DFT (PBEsol) predicts that K₁₀PdPtAg₂O₄ (space group I4/mmm) has an E_mix (ref. K₅PtAgO₂ and K₅PdAgO₂, both P4/mmm) of -0.281 meV/atom.